am-Ga₂O₃, O atom (bonded to 3 Ga at 1.87 to 1.95 Å), non-defective cell, melt-quench realization 2; DFT-r2SCAN (remark: such values missed their lab check; a learned potential made the glass); oxygen-17 quadrupolar coupling C_Q: 5.57 MHz; quadrupole asymmetry parameter η: 0.37
amorphous ternary oxide containing indium and gallium in a mole ratio of 1 to 1, O atom (bonded to 3 In and 1 Ga at 2.11 to 2.20 Å), non-defective cell, melt-quench realization 2; HSE06 on r2SCAN geometries (remark: such values missed their lab check; a learned potential made the glass); oxygen-17 quadrupolar coupling C_Q: -2.68 MHz
a-In–Ga–Zn–O with cation ratio In:Ga:Zn = 1:3:2, O atom (bonded to 3 Ga; 2.89 Å from the defect) at an O vacancy (charge 0; the missing O was bonded to 1 In, 1 Ga and 2 Zn; nearest metals Ga at 1.5 Å, Zn at 1.5 Å, Zn at 2.3 Å, In at 2.7 Å and Ga at 3.4 Å); LAK on r2SCAN geometries (remark: such values missed their lab check; a learned potential made the glass); oxygen-17 quadrupolar coupling C_Q: 5.70 MHz
amorphous InGaZnO₄ generated with a cooling rate of 3 K/ps, O atom (bonded to 2 In, 1 Ga and 1 Zn; 3.84 Å from the defect) at interstitial H (charge -1; as H on metal; nearest metals Zn at 1.6 Å, Zn at 1.8 Å, Ga at 2.8 Å, Ga at 3.0 Å and In at 3.1 Å); DFT-r2SCAN (remark: such values missed their lab check; a learned potential made the glass; usually not the lowest form at this charge); oxygen-17 quadrupolar coupling C_Q: -2.98 MHz; quadrupole asymmetry parameter η: 0.79
a-In–Ga–Zn–O with cation ratio In:Ga:Zn = 1:1:4, O atom (bonded to 1 Ga and 3 Zn at 1.86 to 2.08 Å), non-defective cell, melt-quench realization 4; r2SCAN with semicore states (remark: such values missed their lab check; a learned potential made the glass); oxygen-17 quadrupolar coupling C_Q: -2.88 MHz
amorphous In-Ga-Zn oxide (In:Ga:Zn = 5:1:6), O atom (bonded to 1 In and 3 Zn; 3.67 Å from the defect) at interstitial H (charge +1; as a hydroxyl; nearest metals Zn at 2.5 Å, Zn at 2.6 Å, In at 2.6 Å, In at 2.6 Å and In at 2.8 Å); LAK on r2SCAN geometries (remark: such values missed their lab check; a learned potential made the glass); oxygen-17 quadrupolar coupling C_Q: -3.55 MHz
a-In–Ga–Zn–O with cation ratio In:Ga:Zn = 2:3:1, O atom (bonded to 3 Ga; 3.59 Å from the defect) at interstitial H (charge +1; as a hydroxyl; nearest metals Ga at 2.6 Å, Zn at 2.6 Å, Ga at 2.6 Å, Ga at 2.9 Å and Ga at 3.3 Å); LAK on r2SCAN geometries (remark: such values missed their lab check; a learned potential made the glass); oxygen-17 quadrupolar coupling C_Q: 5.02 MHz
amorphous ternary oxide containing indium and gallium in a mole ratio of 2 to 1, O atom (bonded to 4 In at 2.06 to 2.34 Å), non-defective cell, melt-quench realization 1; HSE06 on r2SCAN geometries (remark: such values missed their lab check; a learned potential made the glass); oxygen-17 quadrupolar coupling C_Q: -2.09 MHz
a-In–Ga–Zn–O with cation ratio In:Ga:Zn = 3:1:2, O atom (bonded to 1 In and 2 Ga; 3.47 Å from the defect) at an O vacancy (charge +2; the missing O was bonded to 2 In and 1 Zn; nearest metals Zn at 2.0 Å, In at 2.3 Å, In at 2.6 Å, Ga at 3.2 Å and Zn at 3.3 Å); LAK on r2SCAN geometries (remark: such values missed their lab check; a learned potential made the glass); oxygen-17 quadrupolar coupling C_Q: 5.79 MHz
amorphous Ga-Zn oxide (Ga:Zn = 1:1), O atom (bonded to 1 Ga and 2 Zn; 2.88 Å from the defect) at an O vacancy holding one H (charge +1; as H on metal; the missing O was bonded to 2 Ga and 2 Zn; nearest metals Zn at 1.8 Å, Zn at 2.0 Å, Ga at 2.5 Å, Zn at 3.0 Å and Ga at 3.0 Å); HSE06 on r2SCAN geometries (remark: such values missed their lab check; a learned potential made the glass); oxygen-17 quadrupolar coupling C_Q: 5.29 MHz
amorphous ternary oxide containing indium and zinc in a mole ratio of 1 to 3, O atom (bonded to 1 In and 3 Zn at 1.92 to 2.14 Å), non-defective cell, melt-quench realization 2; LAK on r2SCAN geometries (remark: such values missed their lab check; a learned potential made the glass); oxygen-17 quadrupolar coupling C_Q: -2.24 MHz
amorphous In-Ga-Zn oxide (In:Ga:Zn = 2:2:1), O atom (bonded to 3 In; 2.62 Å from the defect) at interstitial H (charge -1; as H on metal; nearest metals In at 1.9 Å, In at 1.9 Å, Zn at 3.0 Å, Ga at 3.3 Å and In at 3.4 Å); HSE06 on r2SCAN geometries (remark: such values missed their lab check; a learned potential made the glass; usually not the lowest form at this charge); oxygen-17 quadrupolar coupling C_Q: 5.12 MHz
a-In–Ga–Zn–O with cation ratio In:Ga:Zn = 2:1:3, O atom (bonded to 1 In, 1 Ga and 1 Zn; 3.96 Å from the defect) at interstitial H (charge -1; as a hydroxyl; nearest metals Zn at 2.5 Å, Zn at 2.6 Å, In at 2.7 Å, In at 2.9 Å and Zn at 2.9 Å); LAK on r2SCAN geometries (remark: such values missed their lab check; a learned potential made the glass; it may ionize in a larger cell; metals trap two of the electrons, and in HSE06 such forms are almost never as stable as charge +1); oxygen-17 quadrupolar coupling C_Q: 4.34 MHz
am-In₂O₃, O atom (bonded to 4 In at 2.20 to 2.30 Å), non-defective cell, melt-quench realization 3; LAK on r2SCAN geometries (remark: such values missed their lab check; a learned potential made the glass); oxygen-17 quadrupolar coupling C_Q: 3.24 MHz
a-In–Ga–Zn–O with cation ratio In:Ga:Zn = 5:1:3, O atom (bonded to 2 In and 2 Zn at 1.91 to 2.17 Å), non-defective cell, melt-quench realization 4; LAK on r2SCAN geometries (remark: such values missed their lab check; a learned potential made the glass); oxygen-17 quadrupolar coupling C_Q: 1.91 MHz
amorphous ternary oxide containing gallium and zinc in a mole ratio of 1 to 2, O atom (bonded to 2 Ga and 1 Zn; 3.54 Å from the defect) at interstitial H (charge -1; as a hydroxyl; nearest metals Zn at 2.3 Å, Zn at 2.4 Å, Ga at 2.6 Å, Ga at 2.6 Å and Ga at 2.9 Å); HSE06 on r2SCAN geometries (remark: such values missed their lab check; a learned potential made the glass; metals trap two of the electrons, and in HSE06 such forms are almost never as stable as charge +1); oxygen-17 quadrupolar coupling C_Q: 5.31 MHz
a-In–Ga–Zn–O with cation ratio In:Ga:Zn = 1:2:1, O atom (bonded to 3 Ga; 2.44 Å from the defect) at interstitial H (charge -1; as H on metal; nearest metals Zn at 1.5 Å, Ga at 2.1 Å, In at 3.3 Å, Zn at 3.4 Å and Ga at 3.5 Å); DFT-r2SCAN (remark: such values missed their lab check; a learned potential made the glass; usually not the lowest form at this charge; includes a lasting rearrangement of the glass); oxygen-17 quadrupolar coupling C_Q: 7.01 MHz; quadrupole asymmetry parameter η: 0.10
a-In–Ga–Zn–O with cation ratio In:Ga:Zn = 1:4:1, O atom (bonded to 1 In and 2 Ga; 2.99 Å from the defect) at interstitial H (charge -1; as H on metal; nearest metals Ga at 1.6 Å, Ga at 2.9 Å, Ga at 3.1 Å, In at 3.2 Å and In at 3.2 Å); DFT-r2SCAN (remark: such values missed their lab check; a learned potential made the glass; usually not the lowest form at this charge; includes a lasting rearrangement of the glass); oxygen-17 quadrupolar coupling C_Q: 6.73 MHz; quadrupole asymmetry parameter η: 0.57
a-In–Ga–Zn–O with cation ratio In:Ga:Zn = 1:1:2, O atom (bonded to 1 In and 3 Zn; 2.96 Å from the defect) at interstitial H (charge -1; as H on metal; nearest metals Zn at 1.7 Å, Zn at 1.8 Å, Ga at 2.2 Å, Zn at 2.9 Å and Zn at 3.1 Å); HSE06 on r2SCAN geometries (remark: such values missed their lab check; a learned potential made the glass; usually not the lowest form at this charge; includes a lasting rearrangement of the glass); oxygen-17 quadrupolar coupling C_Q: -1.73 MHz
amorphous Ga-Zn oxide (Ga:Zn = 5:1), O atom (bonded to 3 Ga; to 4 Ga without the defect; 3.97 Å from the defect) at interstitial H (charge +1; as a hydroxyl; nearest metals Ga at 2.3 Å, Ga at 2.4 Å, Zn at 2.4 Å, Ga at 2.7 Å and Ga at 2.8 Å); LAK on r2SCAN geometries (remark: such values missed their lab check; a learned potential made the glass); oxygen-17 quadrupolar coupling C_Q: 2.78 MHz
amorphous Ga-Zn oxide (Ga:Zn = 1:5), O atom (bonded to 1 Ga and 3 Zn; 3.35 Å from the defect) at an O vacancy holding two H (charge 0; as two H on metals; the missing O was bonded to 2 Ga and 1 Zn; nearest metals Ga at 1.7 Å, Zn at 1.9 Å, Ga at 2.9 Å, Zn at 3.4 Å and Zn at 3.6 Å); LAK on r2SCAN geometries (remark: such values missed their lab check; a learned potential made the glass; includes a lasting rearrangement of the glass; the sign means little, as η is near 1); oxygen-17 quadrupolar coupling C_Q: 2.23 MHz
a-In–Ga–Zn–O with cation ratio In:Ga:Zn = 4:1:1, O atom (bonded to 4 In at 2.10 to 2.26 Å), non-defective cell, melt-quench realization 2; HSE06 on r2SCAN geometries (remark: such values missed their lab check; a learned potential made the glass); oxygen-17 quadrupolar coupling C_Q: 3.12 MHz
a-In–Ga–Zn–O with cation ratio In:Ga:Zn = 2:1:1, O atom (of a hydroxyl; neighbours Ga at 1.84 Å (which has 4 O), In at 2.12 Å (5 O); H at 1.018 Å; 1.02 Å from the defect) at interstitial H (charge -1; as a hydroxyl; nearest metals Ga at 2.4 Å, Zn at 2.5 Å, In at 2.6 Å, Zn at 2.7 Å and Ga at 3.1 Å); DFT-r2SCAN (remark: such values missed their lab check; a learned potential made the glass; metals trap two of the electrons, and in HSE06 such forms are almost never as stable as charge +1; includes a lasting rearrangement of the glass); oxygen-17 quadrupolar coupling C_Q: 5.37 MHz; quadrupole asymmetry parameter η: 0.34
amorphous ternary oxide containing indium and zinc in a mole ratio of 1 to 1, O atom (bonded to 4 In at 2.15 to 2.27 Å), non-defective cell, melt-quench realization 2; r2SCAN with semicore states (remark: such values missed their lab check; a learned potential made the glass); oxygen-17 quadrupolar coupling C_Q: 2.95 MHz
a-In–Ga–Zn–O with cation ratio In:Ga:Zn = 3:2:1, O atom (bonded to 1 In, 1 Ga and 1 Zn at 1.81 to 2.08 Å), non-defective cell, melt-quench realization 1; r2SCAN with semicore states (remark: such values missed their lab check; a learned potential made the glass); oxygen-17 quadrupolar coupling C_Q: 4.08 MHz
amorphous ternary oxide containing indium and gallium in a mole ratio of 1 to 2, O atom (bonded to 1 In and 2 Ga; 2.66 Å from the defect) at interstitial H (charge +1; as a hydroxyl; nearest metals Ga at 2.3 Å, In at 2.5 Å, In at 2.5 Å, Ga at 2.7 Å and Ga at 2.9 Å); LAK on r2SCAN geometries (remark: such values missed their lab check; a learned potential made the glass); oxygen-17 quadrupolar coupling C_Q: 4.69 MHz
a-In–Ga–Zn–O with cation ratio In:Ga:Zn = 2:1:2, O atom (bonded to 2 In, 1 Ga and 1 Zn; 2.85 Å from the defect) at an O vacancy holding one H (charge +1; as H on metal; the missing O was bonded to 2 Ga and 1 Zn; nearest metals Ga at 1.8 Å, Zn at 2.1 Å, Ga at 2.3 Å, Zn at 2.9 Å and In at 3.2 Å); LAK on r2SCAN geometries (remark: such values missed their lab check; a learned potential made the glass); oxygen-17 quadrupolar coupling C_Q: 3.23 MHz
amorphous ternary oxide containing indium and zinc in a mole ratio of 5 to 1, O atom (bonded to 2 In and 2 Zn; 3.62 Å from the defect) at an O vacancy (charge 0; the missing O was bonded to 4 In; nearest metals In at 1.8 Å, In at 2.0 Å, In at 2.8 Å, In at 2.8 Å and In at 3.7 Å); LAK on r2SCAN geometries (remark: such values missed their lab check; a learned potential made the glass; the structure isn't a minimum in HSE06; it may ionize in a larger cell; includes a lasting rearrangement of the glass); oxygen-17 quadrupolar coupling C_Q: -3.46 MHz
a-In–Ga–Zn–O with cation ratio In:Ga:Zn = 10:1:1, O atom (bonded to 3 In; 1.64 Å from the defect) at interstitial H (charge +1; as a hydroxyl; nearest metals In at 2.7 Å, In at 2.7 Å, In at 2.8 Å, In at 2.8 Å and In at 2.9 Å); DFT-r2SCAN (remark: such values missed their lab check; a learned potential made the glass); oxygen-17 quadrupolar coupling C_Q: 4.05 MHz; quadrupole asymmetry parameter η: 0.81